Simulation summary

Compound, Symmetry, Functional, Remark, ΔH_mix relative to Pb2ZrSnO6 (P4mm) and Ba2ZrSnO6 (P4mm) [meV per atom]
BaO6PbSnZr, No. 25, DFT-LDA, doubtful: the cell and its end members may not have kept one structure, 5.437